{"formula": "Zn at the coincidence interface of Ir(111) with Ta-terminated WC-type TaN(0001)", "case": "substituting on the most open Ir site, one solute atom per 1.02 nm², matched at 16:13 surface cells, rotated by 13.9°, TaN strained by 2.7% and 2.7%", "xc": "r²SCAN", "remark": "not checked against measurements; an idealized interface, with no sites tried inside the TaN", "segregation energy from a substitutional site in bulk Ir (negative if bound) [eV]": 0.26}
{"formula": "reaction AlH(CH3)2* → AlH(CH3)* + CH3* on Al-terminated γ-TiAl(110) precovered with 17.5 Al per nm²", "case": "simulation cell of 1.37 nm² in the surface plane", "xc": "harmonic transition-state theory on r2SCAN+rVV10//rev-vdW-DF2", "remark": "the same calculation in rev-vdW-DF2 missed its lab check on clean surfaces' barriers; an adsorbed state may be short-lived; the barrier may be far too high, as the top wasn't joined to the reactant; no saddle, as the path falls straight to the products; the slab's lower magnetic state isn't used", "log10 of the forward rate constant in s⁻¹ (200 °C)": 8.9, "log10 of the forward rate constant in s⁻¹ (300 °C)": 9.5, "log10 of the forward rate constant in s⁻¹ (400 °C)": 9.9}
{"formula": "[Fe(C6H9N3O2)(OH)(H2O)3]²⁺ complex in water", "case": "octahedral, sextet, ligand bound by 1 carboxyl O and 1 ring N, protonated at amine N and ring N; ligand, in any protonation state: L-histidinate", "xc": "B3LYP-D4/C-PCM with no outer waters", "O-H bond length of the most positive H [Å]": 0.972, "zero-point energy [kJ/mol]": 660.9, "coordination number of Fe": 6}
{"formula": "fluorinated rutile SnO2(110), with 9.3 F per nm²", "case": "reaction Sn* + 4 F* + HI(g) → Sn vacancy + SnF3I(g) + HF(g) at a top Sn atom (originally bonded to 5 O and 1 F), 1.29 nm² cell", "xc": "ωB97M-V//r2SCAN+rVV10", "remark": "r2SCAN+rVV10 missed its lab check on which materials etch; sensitive to the slab's thickness", "overall reaction energy per atom removed [eV]": 5.22}
{"formula": "one He atom on free-standing monolayer h-BN with a triangular 16-atom hole (ten B and six N) whose 12 rim atoms are replaced by O", "case": "relaxed defect asymmetric between its two sides, one designated the upper", "xc": "HSE06-D3(BJ) on r2SCAN+rVV10 geometries", "remark": "r2SCAN+rVV10 missed its lab check on the few such cases measured", "adsorption energy (in its physisorption well on the upper side, negative if bound) [eV]": -0.004}
{"formula": "monoclinic Ga2O3", "case": "K_Ga defect, 6-fold O-coordinated Ga site, mean distance 2.00 Å, total magnetic moment 1 μB for q = -1 and 0 μB for q = -2", "xc": "DD-r2SCAN", "remark": "one charge is never the lowest (negative U); such barriers missed their lab check, and real ones can be far lower", "classical capture barrier from the configuration-coordinate curves (electron capture at charge -1) [eV]": 0.56, "Marcus capture barrier (electron capture at charge -1) [eV]": 0.65}
{"formula": "centrosymmetric orthorhombic (Pbcn) Hf0.5Zr0.5O2 with Y dopants on 6.25% and Ta dopants on 6.25% of the metal sites", "case": "film constrained in plane to the (001) net of the polar phase, biaxially strained by 0%, own lowest-energy orientation, alloy modeled by one Hf14Zr14Y2Ta2O64 SQS", "xc": "HSE06 on r2SCAN+rVV10 geometries", "remark": "not checked against measurements", "highest filled level relative to the polar Pca21 film's (aligned at the anions) [eV]": -0.35, "lowest empty level relative to the polar Pca21 film's (aligned at the anions) [eV]": 0.09}
{"formula": "threefold-coordinated Ge defect (bonded to three Ge) to which Cl is added, near the interface of GeO2 on (001)-oriented Ge", "case": "1.4 Å from interface 2 on the Ge side", "xc": "HSE", "remark": "one site in one model; shallow levels aren't counted; a lower structure may be missing", "stable charge across the gap of Ge [e]": 0.00}
{"formula": "inverse spinel Zn2SnO4", "sg": "P4_122", "case": "Cr_Zn defect, Wyckoff 4a site, 6-fold coordinated by O, mean neighbour distance 2.13 Å", "xc": "HSE", "remark": "this charge state isn't settled", "distance from the Cr atom to its nearest neighbour, O (charge +3) [Å]": 1.85, "displacement of the Cr atom from the lattice site (charge +3) [Å]": 0.05, "distance from the Cr atom to its nearest neighbour, O (charge +2) [Å]": 1.86, "displacement of the Cr atom from the lattice site (charge +2) [Å]": 0.04, "distance from the Cr atom to its nearest neighbour, O (charge +1) [Å]": 1.98, "displacement of the Cr atom from the lattice site (charge +1) [Å]": 0.09}
{"formula": "gas-phase oxidative addition Rh(EtCp)(CO) + SiH2Cl2 → Rh(SiH2Cl)(EtCp)Cl(CO)", "xc": "ωB97M-V//ωB97X-D3(BJ)", "remark": "this method missed its lab check on transition metals' reaction enthalpies", "reaction enthalpy at 298 K [kJ/mol]": -151.6, "Gibbs energy of reaction at 100 °C and 1 bar [kJ/mol]": -80.8, "Gibbs energy of reaction at 200 °C and 1 bar [kJ/mol]": -61.1, "Gibbs energy of reaction at 300 °C and 1 bar [kJ/mol]": -41.5, "Gibbs energy of reaction at 400 °C and 1 bar [kJ/mol]": -21.9}
{"formula": "bulk GaP (F-43m) in which Si substitutes for 6.25% of the Ga (N_Si = 1.5×10²¹ cm⁻³)", "case": "neutral dopants in a periodic supercell, undoped r2SCAN lattice parameters, without SOC", "xc": "HSE06 on r2SCAN geometries", "remark": "not checked against measurements; the sampled k-points may miss some valleys", "Fermi level above the conduction band edge [eV]": 0.322}
{"formula": "bare WC(0001), ending in W", "case": "ordered monolayer of the amine C8H19N (R-NH2 → RNH2*, R = octyl)", "xc": "BEEF-vdW on rev-vdW-DF2 geometries", "remark": "not checked against measurements; a small difference, which magnifies errors", "reaction energy per added molecule (on going from 3.90 to 4.55 per nm², negative if favourable) [eV]": -1.8, "reaction energy per added molecule (on going from 4.55 to 5.47 per nm², negative if favourable) [eV]": 0.4}
{"formula": "Ta4N5", "sg": "I4/m", "case": "Be on N's site, the lowest of the inequivalent sites", "xc": "r²SCAN", "Bader charge of Be [e]": 1.48, "magnetic moment of Be [μB]": 0, "relaxation volume [Å³]": -0.2, "shortest Be-N distance [Å]": 1.69}
{"formula": "one excess Ti atom in hydrogenated a-SiCN at 21 at.% H", "case": "q = +2, average of the lowest-energy sites of the cells", "xc": "r²SCAN", "remark": "the glass is a bond-switching model; the guest binds to a flaw of the glass in some cells", "Bader charge of Ti [e]": 1.90, "net spin moment [μB]": 0.0}
{"formula": "amorphous oxide of In and Ga in the atomic ratio 1:5", "case": "O atom (bonded to 3 Ga; to 4 Ga without the defect; 3.36 Å from the defect) at an O vacancy holding two H (charge 0; as two H on metals; the missing O was bonded to 1 In and 2 Ga; nearest metals Ga at 2.0 Å, In at 2.0 Å, Ga at 2.4 Å, Ga at 3.0 Å and Ga at 3.2 Å)", "xc": "r²SCAN", "remark": "such values missed their lab check; a learned potential made the glass", "quadrupole coupling C_Q of ¹⁷O [MHz]": 4.64, "field-gradient asymmetry η": 0.84}
{"formula": "In-Ga-Zn oxide (amorphous, 5:1:6 metal atomic ratio)", "case": "O atom (bonded to 2 In and 2 Zn; 2.43 Å from the defect) at an O vacancy holding two H (charge 0; as two H on metals; the missing O was bonded to 4 Zn; nearest metals Zn at 1.9 Å, Zn at 1.9 Å, Zn at 1.9 Å, Zn at 2.2 Å and Ga at 3.5 Å)", "xc": "r²SCAN", "remark": "such values missed their lab check; a learned potential made the glass", "quadrupole coupling C_Q of ¹⁷O [MHz]": -4.09, "field-gradient asymmetry η": 0.65}
{"formula": "OsAl", "sg": "Pm-3m", "case": "vacancy-mediated migration of lithium, on the Os sublattice, in a pair with one Os vacancy", "xc": "optB86b-vdW on r2SCAN geometries", "remark": "not checked against measurements", "solute-vacancy binding energy (positive if they attract) [eV]": 0.26}
{"formula": "single-layer WSe2 with an amorphous HfO2 overlayer", "case": "O atom (bonded to 1 H at 0.99 Å and 3 Hf at 2.23 to 2.52 Å; bonded to the added H; 6.7 Å into the amorphous HfO2 from the interface) at interstitial H (charge +1; 6.7 Å into the amorphous HfO2 from the interface) in a stack", "xc": "HSE06 ΔSCF on HSE06+D3(BJ) geometries", "remark": "atoms' shifts narrowly missed their lab check; one small model of the interface; includes a wider rearrangement of the stack", "core-level O 1s binding-energy shift (relative to the same atom without the defect) [eV]": 1.56}
{"formula": "α-Al2O3", "sg": "R-3c", "case": "Hf on Al's site next to a vacancy of Al, charge -3, spin 1/2, about C1 symmetry, nucleus: Al with 6 O at 1.81 to 2.00 Å, 3.42 Å from the atom with the most spin", "xc": "HSE", "net spin on the atom (in its Voronoi cell) [electrons]": 0.005, "net s spin on the atom (in its PAW sphere) [electrons]": 0.002, "net p spin on the atom (in its PAW sphere) [electrons]": 0.002, "net d spin on the atom (in its PAW sphere) [electrons]": 0.001}
{"formula": "amorphous oxide of In and Zn in the atomic ratio 2:1", "case": "O atom (bonded to 1 In and 3 Zn; 2.74 Å from the defect) at interstitial H (charge -1; as H on metal; nearest metals In at 1.9 Å, In at 2.0 Å, In at 2.2 Å, In at 3.0 Å and Zn at 3.3 Å)", "xc": "r²SCAN", "remark": "such values missed their lab check; a learned potential made the glass; usually not the lowest form at this charge; includes a lasting rearrangement of the glass", "quadrupole coupling C_Q of ¹⁷O [MHz]": -1.92, "field-gradient asymmetry η": 0.79}
{"formula": "silicon vacancy close to the Si(001)/HfO2 interface", "case": "0.3 Å into the Si from interface 2, the lower (001) face of Si against HfO2, at a site bonded to 2 O + 2 Si", "xc": "HSE", "remark": "one site in one model", "net spin moment (charge state -1) [μB]": 1, "shortest distance across the vacancy, O-O (charge state -1) [Å]": 2.73, "largest Hirshfeld spin of one atom, on Si (charge state -1) [μB]": 0.23}
{"formula": "thermal ALD of MoSi2 by sequential Mo(CO)6 and then SiH3N(CH3)2 exposures on Mo/Si-terminated tetragonal-phase MoSi2(110)", "case": "doses: 10 Pa for 2 s then 100 Pa for 10 s, with 5 s purges", "xc": "a mean-field microkinetic model on optB88-vdW//rev-vdW-DF2 (worse than guessing on published processes)", "remark": "this model missed its lab check; growth from the precursor alone may be false; the model has no sink for the precursor's carbon, so any that stays limits growth; saturation is unsure, as dense layers rebuild the surface; no growth of MoSi2, with solid C favoured; that may be false, as this functional puts deposition too far uphill", "net Mo growth per cycle (200 °C) [atoms/nm²]": 0.00, "net Si growth per cycle (200 °C) [atoms/nm²]": 0.00}
{"formula": "Y at the (10-12)[1-210] symmetric tilt grain boundary in hcp Ru", "case": "one solute atom per 0.69 nm²", "xc": "GGA-PBEsol", "remark": "the same calculation in r2SCAN missed its lab check", "segregation energy from a substitutional site in bulk Ru (negative if bound) (most stable site) [eV]": -1.52}
{"formula": "W", "sg": "Im-3m", "case": "ordered alloy with Si substituting for 1 of 16 W atoms, neutral W15Si supercell, space group Pm-3m, uniaxial tension along [100], transverse stresses relaxed", "xc": "GGA-PBEsol", "true tensile stress (at 1% tensile strain) [GPa]": 3.56, "true tensile stress (at 2.5% tensile strain) [GPa]": 8.57, "true tensile stress (at 5% tensile strain) [GPa]": 15.5, "true tensile stress (at 7.5% tensile strain) [GPa]": 20.6, "true tensile stress (at 10% tensile strain) [GPa]": 23.3, "true tensile stress (at 12.5% tensile strain) [GPa]": 24.6}